Calculated properties

formula & symmetry & system & theory & remark & result \\
\hline
AgCsF3 & Cmmm & neutral F monovacancy (V_F) (site 1 of 2), 30 atoms per supercell & r²SCAN+SOC & - & density of states within about 0.4 eV of the Fermi level 0.278 states/eV per atom \\
In3Te4 & R-3m & Mg dopant on an In site (Mg_In) (site 2 of 2), site fraction 1/12 & GAM & doubtful & density of states within about 0.4 eV of the Fermi level 0.234 states/eV per atom \\
ordered Sn0.1875Ge0.0625Si0.75 & Cm & - & r²SCAN+SOC & doubtful: the average over energy may be far from the value at the Fermi level itself, and can even change the other way & density of states within about 0.4 eV of the Fermi level 0.102 states/eV per atom \\
AlNb2Ta & P4/mmm & Mo dopant on a Ta site (Mo_Ta), site fraction 1/8 & r²SCAN+rVV10 & - & density of states within about 0.4 eV of the Fermi level 0.651 states/eV per atom \\
TaSe3 & P21/m & Mg dopant on a Ta site (Mg_Ta) (site 2 of 2), site fraction 1/8 & r²SCAN+rVV10 & - & density of states within about 0.4 eV of the Fermi level 0.245 states/eV per atom \\
Sc3La2 & R-3m & Lu dopant on a Sc site (Lu_Sc) (next to 3 La and 9 Sc), site fraction 1/21 & PBEsol & - & density of states within about 0.4 eV of the Fermi level 1.359 states/eV per atom \\
TlLa5Se2S2 & Cm & - & SOGGA & - & density of states within about 0.4 eV of the Fermi level 0.494 states/eV per atom; energy of mixing from La5TlSe4 and La5TlS4 in the I4/m structure 5.977 meV/atom \\
InSb2AlAs4 & I-4 & - & PBEsol & - & density of states within about 0.4 eV of the Fermi level 0.478 states/eV per atom \\